According to LAK on r2SCAN geometries, GaP (F-43m) with Si on 3.12% of the Ga sites (7.7×10²⁰ cm⁻³) (periodic array of neutral dopants, at the undoped r2SCAN lattice, no spin-orbit coupling) (remark: the same calculation in HSE06 missed its lab check; the sampled k-points may miss some valleys) has an optical effective mass (undoped host with as many electrons in jellium) of 0.443 m_e and a unscreened plasma energy (undoped host with as many electrons in jellium) of 1.55 eV.

At the r2SCAN on r2SCAN+rVV10 geometries level, 2H-MoTe2 (P63/mmc) with V on 12.5% of the Mo sites (1.6×10²¹ cm⁻³) (bulk layered crystal, periodic array of neutral dopants, at the undoped r2SCAN+rVV10 lattice, no spin-orbit coupling) (remark: the same calculation in HSE06 missed its lab check) shows an optical effective mass (undoped host with as many holes in rigid bands) of 1.42 m_e and a unscreened plasma energy (undoped host with as many holes in rigid bands) of 1.25 eV.

At the LAK on r2SCAN+rVV10 geometries level, As-doped 2H-MoTe2 (P63/mmc) with 1.56% of Te sites substituted (4.1×10²⁰ cm⁻³) (periodically doped bulk layered solid, neutral dopants, cell held at the pristine r2SCAN+rVV10 size and shape, no spin-orbit interaction) (remark: the same calculation in HSE06 missed its lab check) shows an optical effective mass (undoped host with as many holes in rigid bands) of 1.14 m_e and a unscreened plasma energy (undoped host with as many holes in rigid bands) of 0.700 eV.